Calculated properties

Calculations on the acid dissociation [NbO(C2H3O2)(OH)2(H2O)2] ⇌ [NbO(C2H3O2)(OH)3(H2O)]⁻ + H⁺ in water (ligand, in any protonation state: acetate) with PBE0-D3(BJ)/SMD//B3LYP-D4 with 12 explicit outer waters (remark: the same calculation in ωB97M-V/SMD missed its lab check; the method's mean absolute error on like measurements is 2.2 log units) yield a pKa (25 °C) of 3.2.

Calculations on an extra Ni atom in amorphous SiBCN with 8% H (charge 0, mean over cells) with HSE06 on r2SCAN geometries (remark: not checked against measurements; the glass is a bond-switching model; the guest binds to a flaw of the glass in some cells; a lower path may be missing) yield a barrier to diffuse 10 Å from its lowest-energy site of 2.86 eV.

Calculations on an O atom (bonded to 3 Ga; 2.84 Å from the defect) at an O vacancy (charge 0; the missing O was bonded to 3 Ga; nearest metals Ga at 1.4 Å, Ga at 1.7 Å, Ga at 2.3 Å, Ga at 3.0 Å and Ga at 3.6 Å) in Ga2O3 in the amorphous phase with r²SCAN (remark: such values missed their lab check; a learned potential made the glass) yield an oxygen-17 quadrupolar coupling C_Q of 4.96 MHz and an asymmetry ηQ of the quadrupole coupling tensor of 0.26.

Calculations on the reaction Sc(cyclo[CCHCHCHCH])(Me-amd)(Cp)* → Sc(Me-amd)(Cp)* + cyclo[CCHCHCHCH]* on Al/Sc-terminated Al3Sc(111) (Me-amd: N,N'-dimethylacetamidinate) with harmonic transition-state theory on r2SCAN+rVV10//rev-vdW-DF2 (remark: the same calculation in rev-vdW-DF2 missed its lab check on barriers; an adsorbate's ring lies on the surface, and has nearly left its metal) yield a log10 of the rate constant of the forward reaction in s⁻¹ at 200 °C of 6.8, a log10 of the rate constant of the forward reaction in s⁻¹ at 300 °C of 7.7 and a log10 of the rate constant of the forward reaction in s⁻¹ at 400 °C of 8.4.

With GGA-PBEsol, we obtain for the band of the Si-O stretch of OH bonded to Hf and Si (one mode per cell) at the reacting site after the step O-HfI3* + H2S → O-HfI2(SH)* + HI (earlier: HfI4 binds at O-H and loses I as HI) on hydroxylated α-cristobalite SiO2(101) (single silanols, 4.9 OH/nm²) (lateral cell size 1.6 nm²) (remark: such values missed their lab check in r2SCAN+rVV10; the product may have lower forms) a band position (harmonic approximation) of 794 1/cm.

Calculations on the reaction Al(C2H5)3* → Al(C2H5)2* + C2H5* on Al-terminated θ-CuAl2(001) precovered with 2.2 hfac per nm² (1.83 nm² cell, hfac: hexafluoroacetylacetonate) with optB88-vdW//rev-vdW-DF2 (remark: the same calculation in rev-vdW-DF2 missed its lab check on clean surfaces' barriers; the barrier may be too high, as the path starts above the reactants' lowest state; the surface itself rearranges; counts from the reactant's rearranged layer; the top may be too high, as its layer is in a higher form than the reactant's; the search may have missed a lower arrangement of the layer; any barrier to entering the layer is left out; only an estimate, as no saddle converged) yield an ETS − E(gas-phase reactant) of -0.56 eV.

With harmonic transition-state theory on optB88-vdW//rev-vdW-DF2, we obtain for the reaction SiH3N(CH3)2* → SiH2N(CH3)2* + H* on Si-terminated MnP-type RhSi(011) (axes b < a < c) precovered with 3.8 PF3 per nm² (1.58 nm² cell) (remark: the same calculation in rev-vdW-DF2 missed its lab check on clean surfaces' barriers; the layer rearranges into a higher form than its reference, and a lower one may exist; may be too fast, as any rise to the separated fragments isn't counted) a log10 of the reactive sticking probability at 300 °C, assuming no blocking by the layer of 0.0.

With HSE, we obtain for F on O's site next to Hf on Zr's site in monoclinic ZrO2 [P21/c] (charge 0, spin 1/2, on the O site with 3 Zr at a mean 2.09 Å, about C1 symmetry, nucleus: Zr with 6 O at 2.12 to 2.26 Å and 1 F at 2.23 Å, with the most spin) (remark: hardly checked against measurements for such a metal; much of the isotropic part may be the PAW potential's error; the isotropic part is numerically unsure by about 3 MHz; the orbital term is left out, and may be large; the isotropic part lacks core polarization) a ⁹¹Zr Fermi contact term A_iso of 80.4 MHz.

Calculations on wurtzite AlN with Si on 4.17% of the cation sites and C on 4.17% of the anion sites (stress-free, one quasi-random Al46Si2C2N46 cell, lowest unconstrained path found for polarization reversal in 48 formula units) with r2SCAN+rVV10 (remark: not checked against measurements) yield a ferroelectric switching barrier of 91.5 meV per formula unit.

Calculations on Ga on Mg's site next to Ti on Mg's site in MgO [Fm-3m] (charge -1, spin 1, about C2v symmetry, nucleus: Ti with 6 O at 2.16 to 2.28 Å, part of the defect and with the most spin) with PBEsol on HSE06 geometries (remark: transition-metal guests' couplings missed their lab check; much of the isotropic part may be the PAW potential's error; the orbital term is left out, and may be large) yield a ⁴⁷Ti isotropic hyperfine coupling constant of 28.1 MHz.

Calculations on Ga-site Ge neighboring a N vacancy defect in wurtzite GaN (charge +1, spin 1/2, about C3v symmetry, nucleus: N with 1 Ge at 1.92 Å and 3 Ga at 1.97 Å, 1.92 Å from the atom with the most spin, mean of 3 alike) with HSE yield a site-projected net spin of p character (PAW sphere) of 0.043 electrons.

With rev-vdW-DF2, we obtain for the band of the O-H stretch of hydrogen-bonded OH bonded to two Hf (one mode per cell) at the reacting site after the step O-H* + ZrCl4 → O-ZrCl3* + HCl on hydroxylated monoclinic HfO2(-111) slab carrying 2.3 bridging and 2.3 terminal OH groups per square nanometer (lateral cell size 1.3 nm²) (remark: not checked against measurements; the product may have lower forms) an IIR per cell (E ⊥ surface) of 25 km/mol.

With ωB97X-D3(BJ), we obtain for the gas-phase protolysis Cu(P(CH3)3)Cp + HCl → Cu(P(CH3)3)Cl + CpH a r(Cu–Cl) for the bond formed in the first product of 2.11 Å, a first-product Mayer bond order for the newly created Cu–Cl bond of 0.97, a Hirshfeld stockholder charge on the first product's copper atom of 0.21 e, a H-C distance (new bond, second product) of 1.11 Å and a Mayer bond order of the second product's new hydrogen–carbon bond of 0.92.

Calculations on the reaction Ru(acac)2(CO)2* → Ru(acac)2(CO)* + CO* on Ru(0001) predosed with 13.2 Al per nm² (1.59 nm² cell, acac: acetylacetonate) with harmonic transition-state theory on rev-vdW-DF2 (remark: this method missed its lab check on clean surfaces' barriers; the surface itself rearranges; the barrier may be far too high, as the path may not begin at the reactant's lowest pose; the search may have missed a lower arrangement of the layer; may be too fast, as any rise to the separated fragments isn't counted) yield a log10 of the rate constant of the forward reaction in s⁻¹ at 200 °C of -3.1, a log10 of the rate constant of the forward reaction in s⁻¹ at 300 °C of -0.2 and a log10 of the rate constant of the forward reaction in s⁻¹ at 400 °C of 1.8.

With HSE06 on r2SCAN geometries, we obtain for a Ga atom (bonded to 4 O; 3.22 Å from the defect) at an O vacancy holding two H (charge 0; as two H on metals; the missing O was bonded to 1 In and 2 Ga; nearest metals Ga at 2.0 Å, In at 2.1 Å, Ga at 2.5 Å, In at 3.0 Å and Ga at 3.4 Å) in a-InGaZnO (In:Ga:Zn = 2:3:1) (remark: such values missed their lab check; a learned potential made the glass) a C_Q (e²qQ/h) of ⁷¹Ga of -20.8 MHz.

Calculations on 4H-SiC (P63mc) with B on 1.56% of the C sites (7.6×10²⁰ cm⁻³) (periodic array of neutral dopants, site beside 4 Si (quasi-cubic), at the undoped r2SCAN lattice, site symmetry 3m, no spin-orbit coupling) with HSE06 on r2SCAN geometries (remark: not checked against measurements; another form is close in energy, and other methods may prefer it; unreliable, as the coarse k-mesh may polarize the carriers falsely; its carriers are neither clearly free nor bound) yield an exchange splitting of the conduction band minimum (minority minus majority spin) of 0.006 eV.

With r²SCAN, we obtain for Sr,W co-doped antipolar orthorhombic Pbca ZrO2 with 6.25% Sr and 6.25% W on the cation sites (fully relaxed, single Zr28Sr2W2O64 SQS) (remark: not checked against measurements) a shortest lattice parameter of the pseudocubic cell of 5.075 Å, a length of the middle pseudocubic axis of 5.126 Å and a longest pseudocubic lattice parameter of 5.276 Å.

With r²SCAN, we obtain for a Ga atom (bonded to 4 O; 3.58 Å from the defect) at an O vacancy holding one H (charge -1; as H on metal; the missing O was bonded to 2 In and 2 Ga; nearest metals Ga at 1.7 Å, Ga at 1.9 Å, In at 2.9 Å, In at 3.4 Å and In at 3.4 Å) in a-InGaZnO (In:Ga:Zn = 3:2:1) (remark: such values missed their lab check; a learned potential made the glass; it may ionize in a larger cell; metals trap two of the electrons, and in HSE06 such forms are almost never as stable as charge +1; includes a lasting rearrangement of the glass) a C_Q (e²qQ/h) of ⁷¹Ga of 21.6 MHz and an asymmetry ηQ of the quadrupole coupling tensor of 0.11.

With r2SCAN+rVV10//rev-vdW-DF2, we obtain for the reaction MoH2(Cp)* → MoH(Cp)* + H* on Si-terminated Mo5Si3(110) (remark: this method puts whole depositions too far uphill) a ΔE_rxn (species adsorbed separately) of -0.36 eV.

Calculations on MoTe2 (2H polytype, P63/mmc) containing 5.4×10²⁰ Ge atoms per cm³ on 2.08% of its Te lattice sites (layered bulk, neutral dopants in a periodic supercell, undoped r2SCAN+rVV10 lattice parameters, without SOC) with r2SCAN on r2SCAN+rVV10 geometries (remark: not checked against measurements) yield a calculated change in Eg with doping (host-like valence edge to host-like conduction edge) of 0.022 eV.

Calculations on Ga at the Σ5 (001) twist grain boundary in fcc Cu (one impurity atom per 0.64 nm²) with GGA-PBEsol (remark: the same calculation in r2SCAN missed its lab check) yield a lowest segregation energy, referenced to a substitutional site in bulk Cu (negative values favour segregation) of -0.15 eV.

Calculations on (CH3)2NNH2* → CH3N(CH2)NH2* + H* on Mo(110) precovered with 4.5 N(CH3)2/nm² (simulation cell of 1.12 nm² in the surface plane) with r2SCAN+rVV10//rev-vdW-DF2 (remark: the same calculation in rev-vdW-DF2 missed its lab check on clean surfaces' barriers; the barrier may be too high, as the path starts above the reactants' lowest state; the layer rearranges into a higher form than its reference, and a lower one may exist) yield an ETS − E(gas-phase reactant) of 0.26 eV and a transition-state energy relative to that on the clean surface, both referenced to the gas phase of 1.71 eV.

Calculations on the reaction of TiFI3 with HF to form TiF2I2 and HI in the gas phase with ωB97X-D3(BJ) yield a distance between the Ti and I atoms of the reacting bond in the first reactant of 2.50 Å, a Ti–I Mayer bond order in the first reactant (reacting bond) of 1.29, a net charge on the Ti atom in reactant 1 by Hirshfeld partitioning of 0.33 e, a d(H–F) of the reacting bond in the second reactant of 0.93 Å and a BO_Mayer(H–F) of the reacting bond in reactant 2 of 0.97.

Calculations on Ge-site Ga in rutile GeO2 (charge 0, spin 1/2, about Cs symmetry, nucleus: O with 3 Ge at 1.87 to 1.93 Å, 2.6 Å from the atom with the most spin, mean of 2 alike) with HSE yield a ¹⁷O HFC principal value Aii (lowest in magnitude) of 2.53 MHz, a principal component of A(¹⁷O) with the second-largest magnitude of 2.90 MHz, a largest-magnitude principal value of the ¹⁷O hyperfine tensor of -12.4 MHz and an A_iso^core(¹⁷O) of 3.84 MHz.

With r²SCAN, we obtain for one additional B atom incorporated in an amorphous Ti35Al15N50 matrix (in one cell, at the most stable site, with nearby atoms N 1.52, Al 2.17, Ti 2.28, Ti 2.45, Ti 2.56, Ti 2.57, Ti 2.67 Å away) (remark: a most stable site has a host atom moved to another place, and a lower one may have been missed; a learned potential made the glass) a frequency of the lowest of three localized B vibrations with the host held fixed of 401 1/cm, a frequency of the second-lowest of the three boron vibrational modes with the host held fixed of 553 1/cm and a B vibrational frequency (frozen host, highest of three modes) of 712 1/cm.

With detailed balance with unit sticking on RPBE//rev-vdW-DF2, we obtain for adsorbed Al(CH3)Cl2 on Al-terminated Ni2Al3(10-11) (remark: the same calculation in rev-vdW-DF2 missed its lab check on binding energies) a log10 of the desorption rate constant in s⁻¹ at 200 °C of 0.7, a log10 of the desorption rate constant in s⁻¹ at 300 °C of 3.5 and a log10 of the desorption rate constant in s⁻¹ at 400 °C of 5.4.

With r2SCAN-D4/SMD//B3LYP-D4, we obtain for the Zr-O bond-breaking reaction in aqueous etching of Zr silicate by the F⁻ ion (cluster model Zr(OH)3-OSi(OH)3) (extra explicit waters: 3, etchant: 1 M, path: new group binds to the metal first) (remark: this method missed its lab check; includes the metal's uptake of water; the metal may hold too few waters; forms with a further bridge, which can be much lower, were left out) a free energy of the product complex with respect to the isolated reactants at 25 °C of -47.5 kJ/mol.

With rev-vdW-DF2, we obtain for Rh(EtCp)(CO)2 adsorbed on Rh(111) precovered with 10.2 O per nm² (simulation cell of 1.57 nm² in the surface plane) a nearest-neighbour distance from adsorbate Rh to surface Rh of 2.65 Å, a smallest bond length between C of the adsorbate and Rh of the surface of 1.96 Å, a d_max(C-C) within the adsorbate of 1.53 Å, a length of the longest Rh-C bond within the adsorbed species of 2.36 Å and an adsorbate C–O bond length of 1.17 Å.

Calculations on O-site F neighboring Hf-site La in Hf1 O4 Zr1 [Pc] (spin-1/2 center of approximate C1 symmetry in the +1 charge state, on the O site bonded to 1 Hf and 2 Zr (mean bond length 2.11 Å), polar o-phase, Hf and Zr ordered on alternate (001) planes) with PBEsol on HSE06 geometries (remark: a lower, rearranged state exists) yield a summed spin population Σρ(F) of 0.00 electrons, a summed spin population Σρ(Hf) of -0.01 electrons, a summed spin population Σρ(La) of 0.04 electrons, a summed spin population Σρ(O) of 0.98 electrons and a summed spin population Σρ(Zr) of 0.00 electrons.

Calculations on antisite P on the Ga sublattice in zinc-blende GaP [F-43m] (total magnetic moment 0 μB for q = +2 and 1 μB for q = +1) with DD-r2SCAN (remark: other motions may carry the capture; such barriers missed their lab check, and real ones can be far lower) yield a Marcus electron-capture barrier, q = +2 of 0.45 eV.

Calculations on interstitial Ag in alpha-Al2O3 [R-3c] (charge 0, spin 1/2, about C3 symmetry, nucleus: Al with 3 O at 1.78 Å and 1 Ag at 2.17 Å, with the most spin) with DD-PBE0 on HSE06 geometries (remark: this charge is never the stable one) yield a quadrupole coupling constant CQ(²⁷Al) of -19.0 MHz and a spin-up minus spin-down electron count in the atom's Voronoi cell of 0.328 electrons.

With r2SCAN+rVV10//rev-vdW-DF2, we obtain for the reaction Ta((CH3)3CN)(N(CH3)2)(NH)* + H* → Ta((CH3)3CN)(NH)* + HN(CH3)2* on N-terminated ε-TaN(10-11) (remark: the same calculation in rev-vdW-DF2 missed its lab check; the saddle is only one stage's, and another may be higher; DFT didn't follow the whole path) an energy barrier measured from the isolated adsorbed reactants of 2.60 eV.